DFT results

Within r2SCAN+rVV10, RhBi4 [P4/nbm] is found to have an interband ε2 (0.5 eV) of 91, an interband ε2 (0.75 eV) of 53, an interband ε2 (1 eV) of 41, an interband ε2 (1.25 eV) of 38, an interband ε2 (1.5 eV) of 33 and an interband ε2 (2 eV) of 26.
Within r2SCAN+rVV10, C5H9NO2 [P212121] is found to have an electrons per atom (filled shells, C 2p) of 2.7, a band centre from the valence band top (filled shells, C 2p) of -4.80 eV, an electrons per atom (filled shells, H 1s) of 0.7, a band centre from the valence band top (filled shells, H 1s) of -5.42 eV, an electrons per atom (filled shells, O 2p) of 4.7 and a band centre from the valence band top (filled shells, O 2p) of -2.39 eV.